Relaxed structures from a DFT study of the ligand transfer F* + SiHCl(CH3)2 → H* + SiFCl(CH3)2, which hands H to a top Al atom (originally bonded to 6 F) on α-AlF3(01-12) at its sixfold site

They can include metastable forms and reference structures, such as a clean host or a free molecule. Learned potentials proposed many of the starting structures, and made any amorphous part.

A slab (Al48C2ClF144H7Si), relaxed in r2SCAN+rVV10 with the first 56 atoms held:
203
Lattice="13.872 0 0 0.5614 13.8607 0 0 0 27.5" pbc="T T F"
F 6.68 0.451 6
F 13.616 0.451 6.001
F 3.353 3.916 6
F 10.285 3.914 6.001
F 6.958 7.379 6.001
F 13.898 7.383 6
F 3.633 10.847 6
F 10.57 10.849 6
F 1.965 0.369 7.363
F 8.901 0.369 7.363
F 3.991 1.794 7.396
F 10.927 1.794 7.397
F 5.574 3.834 7.363
F 12.509 3.834 7.362
F 0.663 5.26 7.395
F 7.6 5.259 7.396
F 2.246 7.3 7.363
F 9.181 7.299 7.362
F 4.272 8.725 7.396
F 11.207 8.725 7.395
F 5.854 10.765 7.363
F 12.791 10.765 7.363
F 0.944 12.19 7.396
F 7.88 12.19 7.396
Al 0.153 0.141 7.579
Al 7.089 0.141 7.579
Al 3.762 3.606 7.579
Al 10.697 3.606 7.58
Al 0.434 7.072 7.579
Al 7.37 7.071 7.579
Al 4.042 10.536 7.579
Al 10.978 10.537 7.579
Al 3.605 0.18 7.966
Al 10.541 0.18 7.967
Al 0.277 3.646 7.966
Al 7.214 3.645 7.967
Al 3.886 7.111 7.966
Al 10.822 7.111 7.965
Al 0.559 10.576 7.966
Al 7.494 10.576 7.966
F 6.93 1.913 8.076
F 13.866 1.913 8.076
F 2.002 3.298 8.083
F 8.938 3.297 8.086
F 3.603 5.378 8.076
F 10.539 5.378 8.075
F 5.611 6.763 8.085
F 12.546 6.763 8.082
F 7.211 8.843 8.075
F 14.147 8.843 8.077
F 2.283 10.227 8.084
F 9.219 10.228 8.083
F 3.883 12.308 8.076
F 10.819 12.308 8.077
F 5.891 13.693 8.084
F 12.827 13.693 8.084
F 4.139 3.34 9.424
F 11.079 3.339 9.422
F 0.812 6.805 9.424
F 7.748 6.799 9.42
F 4.419 10.269 9.422
F 11.358 10.266 9.422
F 1.098 13.735 9.42
F 8.015 13.749 9.451
F 3.307 0.606 9.618
F 10.231 0.607 9.614
F 6.9 4.056 9.618
F 13.836 4.071 9.615
F 3.571 7.535 9.615
F 10.51 7.534 9.615
F 7.18 10.997 9.613
F 14.117 10.999 9.616
F 5.464 0.599 10.93
F 12.4 0.601 10.866
F 0.669 2.019 10.881
F 7.604 2.01 10.926
F 2.128 4.066 10.877
F 9.066 4.059 10.872
F 4.274 5.482 10.882
F 11.212 5.481 10.88
F 5.736 7.527 10.876
F 12.674 7.528 10.879
F 0.948 8.947 10.884
F 7.883 8.939 10.868
F 2.409 10.993 10.877
F 9.349 10.987 10.875
F 4.558 12.411 10.881
F 11.503 12.407 10.873
Al 0.275 0.278 11.136
Al 3.88 3.742 11.14
Al 10.816 3.74 11.137
Al 0.554 7.208 11.14
Al 7.489 7.203 11.135
Al 4.163 10.673 11.137
Al 11.099 10.672 11.139
Al 7.216 0.269 11.201
Al 10.687 0.276 11.343
Al 10.96 7.21 11.349
Al 7.634 10.667 11.344
Al 3.746 0.281 11.355
Al 0.416 3.747 11.351
Al 7.352 3.741 11.354
Al 4.023 7.211 11.35
Al 0.696 10.677 11.351
F 3.489 2.046 11.617
F 10.437 2.041 11.613
F 5.595 3.426 11.618
F 12.535 3.424 11.613
F 7.102 5.508 11.607
F 14.038 5.51 11.616
F 2.27 6.887 11.613
F 9.207 6.885 11.61
F 3.773 8.974 11.614
F 10.712 8.972 11.615
F 5.877 10.343 11.607
F 12.816 10.349 11.613
F 7.385 12.419 11.624
F 14.319 12.44 11.613
F 2.551 13.816 11.605
F 9.507 13.798 11.612
F 13.847 0.744 12.874
F 3.568 4.211 12.876
F 10.505 4.214 12.871
F 7.18 7.665 12.872
F 14.12 7.672 12.879
F 3.848 11.139 12.872
F 10.794 11.137 12.878
F 6.95 0.691 12.95
F 4.104 0.003 13.076
F 0.807 3.478 13.071
F 7.751 3.501 13.071
F 4.41 6.938 13.071
F 11.353 6.94 13.069
F 1.08 10.404 13.072
F 8.031 10.354 13.054
F 11.676 13.857 13.051
F 9.1 0.649 14.348
F 8.172 12.488 14.347
F 2.118 0.63 14.449
F 4.26 2.149 14.419
F 11.224 2.153 14.378
F 5.723 4.115 14.42
F 12.665 4.112 14.418
F 0.936 5.612 14.426
F 7.881 5.611 14.431
F 2.398 7.565 14.428
F 9.335 7.568 14.406
F 4.546 9.071 14.41
F 11.482 9.078 14.415
F 6.006 11.021 14.384
F 12.942 11.03 14.438
F 1.218 12.538 14.406
Al 0.375 0.415 14.523
Al 3.982 3.885 14.522
Al 10.923 3.884 14.515
Al 0.654 7.349 14.529
Al 7.593 7.346 14.52
Al 4.266 10.81 14.516
Al 11.196 10.818 14.53
Al 7.365 0.371 14.661
Al 3.891 0.393 14.907
Al 10.825 0.406 14.872
Al 0.553 3.864 14.914
Al 7.492 3.859 14.901
Al 4.165 7.329 14.913
Al 11.096 7.333 14.908
Al 0.838 10.795 14.914
Al 7.775 10.787 14.876
F 5.661 0.07 15.073
F 12.622 0.092 15.095
F 0.246 2.063 15.124
F 7.173 2.088 15.1
F 2.354 3.562 15.102
F 9.302 3.554 15.105
F 3.852 5.53 15.134
F 10.792 5.53 15.124
F 5.965 7.02 15.093
F 12.897 7.029 15.101
F 0.529 8.995 15.135
F 7.465 8.988 15.126
F 2.638 10.482 15.089
F 9.574 10.482 15.106
F 4.137 12.447 15.143
F 11.071 12.47 15.122
H 7.799 0.032 16.376
F 3.617 0.817 16.499
F 10.548 0.86 16.455
F 0.258 4.263 16.501
F 7.203 4.268 16.495
F 10.795 7.742 16.491
F 3.887 7.752 16.496
F 0.57 11.218 16.499
F 7.446 11.199 16.459
Si 7.761 0.074 17.925
H 5.316 0.276 18.013
H 7.616 2.522 18.022
H 9.304 1.967 18.077
H 6.397 12.442 18.141
C 8.291 1.762 18.421
Cl 9.7 12.517 18.432
C 6.623 13.463 18.442
H 8.271 1.828 19.512
H 6.559 13.532 19.531

A slab (Al48C2ClF144H7Si), relaxed in r2SCAN+rVV10 with the first 56 atoms held:
203
Lattice="13.872 0 0 0.5614 13.8607 0 0 0 27.5" pbc="T T F"
F 6.68 0.451 6
F 13.616 0.451 6.001
F 3.353 3.916 6
F 10.285 3.914 6.001
F 6.958 7.379 6.001
F 13.898 7.383 6
F 3.633 10.847 6
F 10.57 10.849 6
F 1.965 0.369 7.363
F 8.901 0.369 7.363
F 3.991 1.794 7.396
F 10.927 1.794 7.397
F 5.574 3.834 7.363
F 12.509 3.834 7.362
F 0.663 5.26 7.395
F 7.6 5.259 7.396
F 2.246 7.3 7.363
F 9.181 7.299 7.362
F 4.272 8.725 7.396
F 11.207 8.725 7.395
F 5.854 10.765 7.363
F 12.791 10.765 7.363
F 0.944 12.19 7.396
F 7.88 12.19 7.396
Al 0.153 0.141 7.579
Al 7.089 0.141 7.579
Al 3.762 3.606 7.579
Al 10.697 3.606 7.58
Al 0.434 7.072 7.579
Al 7.37 7.071 7.579
Al 4.042 10.536 7.579
Al 10.978 10.537 7.579
Al 3.605 0.18 7.966
Al 10.541 0.18 7.967
Al 0.277 3.646 7.966
Al 7.214 3.645 7.967
Al 3.886 7.111 7.966
Al 10.822 7.111 7.965
Al 0.559 10.576 7.966
Al 7.494 10.576 7.966
F 6.93 1.913 8.076
F 13.866 1.913 8.076
F 2.002 3.298 8.083
F 8.938 3.297 8.086
F 3.603 5.378 8.076
F 10.539 5.378 8.075
F 5.611 6.763 8.085
F 12.546 6.763 8.082
F 7.211 8.843 8.075
F 14.147 8.843 8.077
F 2.283 10.227 8.084
F 9.219 10.228 8.083
F 3.883 12.308 8.076
F 10.819 12.308 8.077
F 5.891 13.693 8.084
F 12.827 13.693 8.084
F 4.14 3.339 9.424
F 11.076 3.336 9.42
F 0.815 6.8 9.42
F 7.748 6.804 9.422
F 4.425 10.268 9.42
F 1.094 13.735 9.423
F 8.028 13.736 9.424
F 11.342 10.284 9.451
F 3.291 0.606 9.615
F 10.23 0.592 9.619
F 6.898 4.07 9.615
F 13.837 4.068 9.615
F 3.574 7.535 9.615
F 10.506 7.534 9.613
F 7.196 11.002 9.617
F 14.121 11.002 9.614
F 5.455 0.6 10.875
F 12.394 0.595 10.875
F 0.667 2.015 10.883
F 7.601 2.018 10.881
F 2.13 4.062 10.879
F 9.064 4.063 10.876
F 4.276 5.481 10.882
F 11.212 5.476 10.865
F 5.739 7.528 10.878
F 12.676 7.521 10.871
F 0.959 8.942 10.871
F 7.886 8.946 10.881
F 2.415 10.994 10.867
F 9.353 10.995 10.93
F 4.558 12.414 10.879
F 11.493 12.406 10.924
Al 0.271 0.274 11.141
Al 7.207 0.278 11.14
Al 3.881 3.742 11.139
Al 10.816 3.74 11.135
Al 0.555 7.206 11.133
Al 7.492 7.208 11.138
Al 4.164 10.673 11.135
Al 11.105 10.666 11.202
Al 3.743 0.281 11.35
Al 7.351 3.746 11.35
Al 4.025 7.211 11.35
Al 10.961 7.203 11.343
Al 0.703 10.672 11.345
Al 10.679 0.277 11.356
Al 0.416 3.743 11.35
Al 7.635 10.677 11.354
F 3.494 2.045 11.616
F 10.428 2.045 11.607
F 5.597 3.423 11.613
F 12.534 3.422 11.612
F 7.1 5.509 11.614
F 14.041 5.507 11.614
F 2.272 6.884 11.612
F 9.206 6.879 11.609
F 3.776 8.974 11.614
F 10.713 8.955 11.623
F 12.834 10.333 11.613
F 5.879 10.351 11.603
F 7.377 12.441 11.616
F 14.326 12.435 11.616
F 2.552 13.818 11.612
F 9.483 13.823 11.615
F 6.889 0.748 12.875
F 13.838 0.741 12.878
F 3.576 4.208 12.878
F 10.51 4.213 12.87
F 7.185 7.674 12.875
F 14.117 7.674 12.868
F 3.859 11.139 12.871
F 10.841 11.086 12.953
F 4.131 0.01 13.07
F 11.08 0.029 13.068
F 0.808 3.471 13.07
F 7.738 3.472 13.07
F 4.418 6.937 13.069
F 11.35 6.894 13.057
F 1.125 10.396 13.057
F 7.997 10.398 13.073
F 2.117 0.642 14.42
F 9.047 0.652 14.394
F 4.264 2.145 14.417
F 11.214 2.152 14.387
F 5.727 4.098 14.431
F 12.668 4.108 14.417
F 0.951 5.607 14.399
F 7.87 5.608 14.402
F 2.403 7.566 14.41
F 9.335 7.553 14.437
F 11.491 9.025 14.351
F 4.552 9.073 14.408
F 6.005 11.031 14.425
F 12.986 11.042 14.367
F 1.232 12.545 14.419
F 8.147 12.546 14.416
Al 0.373 0.42 14.528
Al 7.311 0.422 14.52
Al 3.984 3.882 14.526
Al 10.925 3.88 14.516
Al 0.662 7.343 14.512
Al 7.589 7.344 14.522
Al 4.265 10.811 14.519
Al 11.247 10.776 14.669
Al 3.881 0.398 14.912
Al 10.814 0.405 14.9
Al 0.558 3.866 14.909
Al 7.497 3.863 14.912
Al 4.164 7.329 14.908
Al 11.113 7.321 14.879
Al 0.841 10.793 14.883
Al 7.773 10.793 14.901
F 5.682 0.099 15.098
F 12.621 0.1 15.108
F 0.25 2.069 15.133
F 7.183 2.066 15.137
F 2.358 3.558 15.1
F 9.297 3.557 15.089
F 3.856 5.529 15.131
F 10.798 5.525 15.133
F 5.963 7.017 15.1
F 12.913 7.005 15.094
F 0.53 8.986 15.123
F 7.456 8.985 15.138
F 2.642 10.481 15.091
F 9.542 10.47 15.076
F 4.135 12.457 15.125
F 11.057 12.493 15.102
H 11.673 10.41 16.376
F 3.589 0.807 16.496
F 10.509 0.883 16.465
F 0.274 4.299 16.489
F 7.223 4.296 16.494
F 10.85 7.736 16.48
F 3.865 7.752 16.489
F 0.574 11.182 16.483
F 7.475 11.211 16.49
Si 11.605 10.392 17.923
H 9.159 10.713 17.984
H 12.687 8.215 18.1
H 9.611 8.998 18.108
H 13.891 9.541 18.116
C 9.874 10.011 18.413
Cl 12.05 12.324 18.402
C 12.912 9.217 18.467
H 9.804 10.08 19.502
H 12.927 9.189 19.56

A slab (Al48C2ClF144H7Si), relaxed in r2SCAN+rVV10 with the first 56 atoms held:
203
Lattice="13.872 0 0 0.5614 13.8607 0 0 0 27.5" pbc="T T F"
F 6.68 0.451 6
F 13.616 0.451 6.001
F 3.353 3.916 6
F 10.285 3.914 6.001
F 6.958 7.379 6.001
F 13.898 7.383 6
F 3.633 10.847 6
F 10.57 10.849 6
F 1.965 0.369 7.363
F 8.901 0.369 7.363
F 3.991 1.794 7.396
F 10.927 1.794 7.397
F 5.574 3.834 7.363
F 12.509 3.834 7.362
F 0.663 5.26 7.395
F 7.6 5.259 7.396
F 2.246 7.3 7.363
F 9.181 7.299 7.362
F 4.272 8.725 7.396
F 11.207 8.725 7.395
F 5.854 10.765 7.363
F 12.791 10.765 7.363
F 0.944 12.19 7.396
F 7.88 12.19 7.396
Al 0.153 0.141 7.579
Al 7.089 0.141 7.579
Al 3.762 3.606 7.579
Al 10.697 3.606 7.58
Al 0.434 7.072 7.579
Al 7.37 7.071 7.579
Al 4.042 10.536 7.579
Al 10.978 10.537 7.579
Al 3.605 0.18 7.966
Al 10.541 0.18 7.967
Al 0.277 3.646 7.966
Al 7.214 3.645 7.967
Al 3.886 7.111 7.966
Al 10.822 7.111 7.965
Al 0.559 10.576 7.966
Al 7.494 10.576 7.966
F 6.93 1.913 8.076
F 13.866 1.913 8.076
F 2.002 3.298 8.083
F 8.938 3.297 8.086
F 3.603 5.378 8.076
F 10.539 5.378 8.075
F 5.611 6.763 8.085
F 12.546 6.763 8.082
F 7.211 8.843 8.075
F 14.147 8.843 8.077
F 2.283 10.227 8.084
F 9.219 10.228 8.083
F 3.883 12.308 8.076
F 10.819 12.308 8.077
F 5.891 13.693 8.084
F 12.827 13.693 8.084
F 4.139 3.339 9.424
F 11.078 3.334 9.417
F 0.814 6.802 9.422
F 7.747 6.804 9.422
F 4.423 10.269 9.419
F 1.096 13.733 9.42
F 8.028 13.735 9.422
F 11.338 10.287 9.46
F 3.288 0.608 9.613
F 10.225 0.591 9.616
F 6.896 4.07 9.615
F 13.837 4.07 9.615
F 3.572 7.534 9.615
F 10.51 7.534 9.614
F 7.205 11.002 9.619
F 14.126 10.999 9.616
F 5.452 0.602 10.868
F 12.392 0.593 10.869
F 0.666 2.015 10.879
F 7.599 2.018 10.879
F 2.129 4.062 10.88
F 9.062 4.061 10.87
F 4.276 5.48 10.881
F 11.213 5.475 10.866
F 5.738 7.527 10.876
F 12.678 7.522 10.875
F 0.965 8.941 10.88
F 7.888 8.946 10.883
F 2.417 10.996 10.874
F 4.557 12.415 10.876
F 11.491 12.404 10.93
F 9.357 10.997 10.957
Al 0.27 0.273 11.134
Al 7.204 0.278 11.136
Al 3.881 3.742 11.14
Al 10.816 3.739 11.13
Al 0.556 7.206 11.139
Al 7.492 7.208 11.139
Al 4.165 10.673 11.133
Al 11.11 10.664 11.22
Al 3.742 0.282 11.347
Al 10.676 0.276 11.348
Al 0.415 3.744 11.35
Al 7.35 3.746 11.349
Al 4.025 7.211 11.349
Al 10.963 7.203 11.346
Al 0.706 10.671 11.352
Al 7.635 10.676 11.358
F 3.493 2.045 11.616
F 10.428 2.043 11.601
F 5.597 3.422 11.614
F 12.534 3.42 11.61
F 7.101 5.508 11.614
F 14.041 5.507 11.617
F 2.272 6.882 11.613
F 9.207 6.877 11.607
F 3.775 8.974 11.613
F 10.714 8.953 11.631
F 12.841 10.328 11.614
F 5.877 10.35 11.597
F 7.373 12.443 11.614
F 14.325 12.436 11.616
F 2.551 13.819 11.61
F 9.48 13.824 11.614
F 13.835 0.745 12.869
F 6.881 0.751 12.869
F 3.575 4.207 12.879
F 10.504 4.203 12.862
F 7.176 7.669 12.874
F 14.12 7.672 12.878
F 3.871 11.141 12.87
F 10.885 11.076 12.978
F 4.135 0.013 13.067
F 11.073 0.032 13.06
F 0.808 3.471 13.07
F 7.737 3.474 13.07
F 4.411 6.933 13.068
F 11.361 6.898 13.057
F 1.117 10.402 13.069
F 7.971 10.398 13.077
F 2.119 0.647 14.404
F 9.039 0.659 14.394
F 4.263 2.147 14.426
F 11.208 2.146 14.388
F 5.726 4.101 14.431
F 12.665 4.094 14.412
F 0.939 5.607 14.416
F 7.876 5.605 14.421
F 2.399 7.561 14.425
F 9.332 7.561 14.383
F 11.502 9.021 14.398
F 4.562 9.069 14.391
F 12.999 11.051 14.433
F 1.238 12.547 14.423
F 8.142 12.549 14.413
Al 0.376 0.419 14.513
Al 7.3 0.42 14.512
Al 3.983 3.885 14.528
Al 10.918 3.875 14.506
Al 0.653 7.346 14.527
Al 7.594 7.346 14.521
Al 4.272 10.807 14.517
F 6.008 11.034 14.465
Al 11.256 10.77 14.721
Al 3.876 0.396 14.908
Al 10.806 0.408 14.877
Al 0.553 3.863 14.909
Al 7.494 3.861 14.913
Al 4.168 7.331 14.905
Al 11.096 7.31 14.887
Al 0.859 10.792 14.91
Al 7.779 10.79 14.915
F 9.536 10.464 15.029
F 5.674 0.096 15.101
F 12.616 0.104 15.081
F 0.251 2.061 15.132
F 7.173 2.062 15.133
F 9.293 3.542 15.087
F 2.355 3.562 15.102
F 3.856 5.53 15.136
F 10.788 5.509 15.106
F 5.964 7.011 15.09
F 12.904 7.009 15.109
F 0.536 8.991 15.142
F 7.455 8.982 15.147
F 2.656 10.464 15.083
F 4.125 12.456 15.117
F 11.043 12.504 15.096
F 3.573 0.794 16.495
F 10.511 0.852 16.463
F 0.257 4.269 16.495
F 7.219 4.27 16.502
F 10.754 7.639 16.482
F 3.889 7.765 16.487
F 0.682 11.211 16.519
F 7.532 11.22 16.508
Cl 11.657 10.303 17.039
H 12.781 12.978 17.363
H 9.766 12.803 17.926
Si 12.079 12.045 18.251
C 10.414 12.635 18.787
H 14.077 10.972 19.159
H 10.515 13.586 19.315
H 9.931 11.913 19.447
C 13.156 11.368 19.586
H 12.652 10.577 20.145
H 13.415 12.165 20.287

A slab (Al48C2ClF144H7Si), relaxed in r2SCAN+rVV10 with the first 56 atoms held:
203
Lattice="13.872 0 0 0.5614 13.8607 0 0 0 27.5" pbc="T T F"
F 6.68 0.451 6
F 13.616 0.451 6.001
F 3.353 3.916 6
F 10.285 3.914 6.001
F 6.958 7.379 6.001
F 13.898 7.383 6
F 3.633 10.847 6
F 10.57 10.849 6
F 1.965 0.369 7.363
F 8.901 0.369 7.363
F 3.991 1.794 7.396
F 10.927 1.794 7.397
F 5.574 3.834 7.363
F 12.509 3.834 7.362
F 0.663 5.26 7.395
F 7.6 5.259 7.396
F 2.246 7.3 7.363
F 9.181 7.299 7.362
F 4.272 8.725 7.396
F 11.207 8.725 7.395
F 5.854 10.765 7.363
F 12.791 10.765 7.363
F 0.944 12.19 7.396
F 7.88 12.19 7.396
Al 0.153 0.141 7.579
Al 7.089 0.141 7.579
Al 3.762 3.606 7.579
Al 10.697 3.606 7.58
Al 0.434 7.072 7.579
Al 7.37 7.071 7.579
Al 4.042 10.536 7.579
Al 10.978 10.537 7.579
Al 3.605 0.18 7.966
Al 10.541 0.18 7.967
Al 0.277 3.646 7.966
Al 7.214 3.645 7.967
Al 3.886 7.111 7.966
Al 10.822 7.111 7.965
Al 0.559 10.576 7.966
Al 7.494 10.576 7.966
F 6.93 1.913 8.076
F 13.866 1.913 8.076
F 2.002 3.298 8.083
F 8.938 3.297 8.086
F 3.603 5.378 8.076
F 10.539 5.378 8.075
F 5.611 6.763 8.085
F 12.546 6.763 8.082
F 7.211 8.843 8.075
F 14.147 8.843 8.077
F 2.283 10.227 8.084
F 9.219 10.228 8.083
F 3.883 12.308 8.076
F 10.819 12.308 8.077
F 5.891 13.693 8.084
F 12.827 13.693 8.084
F 4.142 3.335 9.421
F 11.074 3.338 9.421
F 7.753 6.805 9.42
F 4.424 10.269 9.421
F 11.356 10.272 9.424
F 1.091 13.729 9.42
F 8.029 13.735 9.423
F 0.797 6.819 9.45
F 3.292 0.604 9.615
F 10.232 0.598 9.62
F 6.898 4.07 9.615
F 13.834 4.066 9.613
F 3.578 7.538 9.613
F 10.524 7.536 9.617
F 7.18 11.001 9.614
F 14.117 10.987 9.618
F 5.457 0.598 10.876
F 12.39 0.596 10.886
F 0.666 2.007 10.866
F 7.602 2.018 10.882
F 2.132 4.054 10.872
F 9.063 4.064 10.876
F 4.288 5.475 10.871
F 11.212 5.48 10.881
F 5.746 7.532 10.867
F 12.68 7.527 10.933
F 0.95 8.939 10.925
F 7.886 8.95 10.88
F 2.412 10.989 10.869
F 9.345 10.997 10.876
F 4.557 12.411 10.88
F 11.492 12.414 10.893
Al 0.272 0.272 11.135
Al 7.209 0.279 11.138
Al 3.882 3.741 11.137
Al 10.817 3.742 11.136
Al 7.492 7.209 11.135
Al 4.161 10.669 11.136
Al 11.098 10.673 11.14
Al 0.562 7.197 11.203
Al 3.744 0.279 11.349
Al 0.417 3.734 11.343
Al 7.35 3.748 11.348
Al 4.033 7.206 11.344
Al 7.632 10.678 11.349
Al 10.679 0.281 11.368
Al 10.963 7.21 11.355
Al 0.698 10.67 11.352
F 3.496 2.042 11.616
F 10.425 2.046 11.616
F 5.598 3.42 11.613
F 12.532 3.412 11.606
F 7.102 5.511 11.613
F 14.041 5.486 11.621
F 2.293 6.864 11.608
F 9.205 6.886 11.603
F 3.782 8.97 11.615
F 10.706 8.976 11.615
F 5.879 10.354 11.612
F 12.814 10.355 11.617
F 7.382 12.442 11.614
F 14.319 12.436 11.605
F 2.552 13.814 11.61
F 9.483 13.82 11.617
F 6.896 0.745 12.876
F 13.839 0.73 12.873
F 3.574 4.208 12.876
F 10.501 4.209 12.871
F 14.172 7.614 12.949
F 7.197 7.677 12.876
F 3.855 11.144 12.871
F 10.783 11.137 12.873
F 4.468 6.923 13.05
F 4.138 0.012 13.07
F 11.055 0.023 13.094
F 0.815 3.416 13.051
F 7.732 3.474 13.07
F 11.307 6.93 13.077
F 1.105 10.437 13.066
F 8.015 10.409 13.071
F 0.959 5.551 14.325
F 2.452 7.584 14.323
F 2.121 0.641 14.409
F 9.041 0.641 14.449
F 4.265 2.149 14.422
F 5.72 4.107 14.436
F 12.663 4.102 14.376
F 7.868 5.61 14.402
F 4.575 9.083 14.38
F 11.483 9.074 14.416
F 6.01 11.045 14.441
F 12.944 11.047 14.409
F 1.237 12.538 14.439
F 8.149 12.543 14.415
Al 0.379 0.414 14.519
Al 7.302 0.421 14.523
F 11.207 2.153 14.452
Al 3.976 3.89 14.528
Al 10.921 3.887 14.514
Al 7.589 7.348 14.526
F 9.333 7.559 14.477
Al 4.267 10.814 14.516
Al 11.204 10.807 14.515
Al 0.72 7.294 14.666
Al 3.878 0.402 14.909
Al 0.557 3.861 14.87
Al 7.488 3.868 14.907
Al 4.166 7.339 14.871
Al 11.115 7.323 14.912
Al 0.837 10.785 14.895
Al 7.776 10.796 14.913
Al 10.814 0.399 14.978
F 5.679 0.095 15.105
F 12.635 0.079 15.105
F 0.249 2.06 15.121
F 7.17 2.069 15.131
F 2.356 3.553 15.11
F 9.288 3.558 15.084
F 3.849 5.541 15.127
F 5.965 7.023 15.101
F 12.879 6.993 15.054
F 0.514 9.02 15.072
F 7.455 8.997 15.128
F 2.649 10.479 15.107
F 9.572 10.477 15.085
F 11.066 12.438 15.143
F 4.132 12.461 15.123
F 10.792 5.517 15.155
F 1.157 6.97 16.437
F 3.58 0.803 16.496
H 10.555 0.756 16.488
F 0.228 4.27 16.458
F 7.229 4.288 16.496
F 10.863 7.748 16.51
F 3.886 7.789 16.457
F 0.548 11.175 16.496
F 7.516 11.204 16.506
Si 1.125 7.003 18.135
H 12.559 7.195 18.105
H 1.036 9.446 18.113
H 2.704 8.848 18.234
H 13.089 5.507 18.252
Cl 2.483 5.582 18.645
C 13.287 6.528 18.575
C 1.68 8.691 18.571
H 13.155 6.586 19.657
H 1.642 8.822 19.655
